Simulation summary

* BiCuSn$_{3}$Se$_{5}$ (P3m1): r²SCAN formation energy from the elements -0.36 eV atom⁻¹
* Tl$_{2}$LaBr$_{5}$ (Pnma): r2SCAN+rVV10 formation energy from the elements -1.66 eV atom⁻¹
* Lu$_{2}$ScO$_{3}$ (Pmmn): r²SCAN formation energy from the elements -3.09 eV atom⁻¹
* NdSmO3 (R-3): HSE06+D3 formation energy from the elements -3.54 eV atom⁻¹
* Li$_{4}$CuAgSb$_{2}$ (P2/m): r2SCAN+rVV10 formation energy from the elements -0.46 eV atom⁻¹
* PbGe$_{3}$O$_{8}$ (Cmmm): r²SCAN formation energy from the elements -1.52 eV atom⁻¹
* ditungsten boride (W$_{2}$B) (I4/mcm): r²SCAN formation energy from the elements -0.27 eV atom⁻¹; vs experiment: formation enthalpy = -65.3 kJ/mol (tetragonal C16 CuAl2-type, 298 K)
* HfTiPt4Zn2 (P4/mmm): r²SCAN formation energy from the elements -0.94 eV atom⁻¹